[harmonic transition-state theory on RPBE//rev-vdW-DF2] the reaction Ir(C2H4)2(acac)* → Ir(C2H4)2* + acac* on Ir(211) precovered with 2.2 Si per nm², 1.82 nm² cell, acac: acetylacetonate (remark: an adsorbed state may be short-lived; may be too fast, as any rise to the separated fragments isn't counted): log10 of the forward rate constant in s⁻¹ (200 °C) = 10.7, log10 of the forward rate constant in s⁻¹ (300 °C) = 11.1, log10 of the forward rate constant in s⁻¹ (400 °C) = 11.4